First-principles data

GaSiGe2 (P-1) | PBE (remark: doubtful: it includes the strain energy of another functional's geometry) | energy relative to the ordered P2 structure: -7.954 meV per atom